Calculated properties

compound; symmetry; system; theory; remark; isotropic ²⁹Si hyperfine coupling a [MHz]; axial ²⁹Si hyperfine coupling b (A∥ = a + 2b) [MHz]
zinc-blende SiGe; -; Ta-for-Si substitution (TaSi), an ordered alloy, charge -1, spin 1, about Td symmetry, nucleus: Si with 4 Ge at 2.40 Å, 6.8 Å from the atom with the most spin, mean of 12 alike; HSE; the isotropic part lacks core polarization; -0.86; -0.04
diamond cubic Si; Fd-3m, cubic; substitutional Te atom paired with interstitial F (Te_Si–F_i), charge 0, spin 1/2, about C3v symmetry, nucleus: Si with 4 Si at 2.36 Å, 4.49 Å from the atom with the most spin, mean of 3 alike; PBEsol on HSE06 geometries; "the cell is far too small for this state; sensitive to the k-mesh; the isotropic part lacks core polarization"; -25.7; 0.01
3C-SiC; -; B-for-C substitution paired with a N-for-C substitution (BC–NC), 3C polytype, charge +1, spin 1/2, about Cs symmetry, nucleus: Si with 3 C at 1.89 Å and 1 B at 1.94 Å, 1.94 Å from the atom with the most spin; PBEsol on HSE06 geometries; the isotropic part lacks core polarization; 12.5; 0.43
alpha-quartz SiO2; P3_221, trigonal; As-for-Si substitution paired with a Sn-for-Si substitution (AsSi–SnSi), charge 0, spin 1/2, about C1 symmetry, nucleus: Si with 4 O at 1.60 to 1.63 Å, 3.18 Å from the atom with the most spin; DD-PBE0 on HSE06 geometries; "this charge is never the stable one; the isotropic part lacks core polarization"; -4.70; -2.18
β-Si3N4; -; C-for-Si substitution paired with a Hf-for-Si substitution (CSi–HfSi), charge -1, spin 1/2, about Cs symmetry, nucleus: Si with 4 N at 1.69 to 1.73 Å, 2.68 Å from the atom with the most spin; HSE; the isotropic part lacks core polarization; -94.8; -5.74
Si2N2O; Cmc21; C on N's site next to C on N's site, charge 0, spin 1, about C1 symmetry, nucleus: Si with 1 O at 1.62 Å, 1 N at 1.72 Å and 2 C at 1.81 to 1.82 Å, 1.82 Å from the atom with the most spin; r²SCAN on HSE06 geometries; the isotropic part lacks core polarization; 32.1; -1.11
HfSiO4; I4_1/amd, tetragonal; La-for-Hf substitution paired with interstitial H (La_Hf–H_i), charge +1, spin 1/2, about C1 symmetry, nucleus: Si with 4 O at 1.60 to 1.65 Å, 1.65 Å from the atom with the most spin; r²SCAN on HSE06 geometries; "the defect's images may have set the spin's place; the isotropic part lacks core polarization"; 23.8; -0.74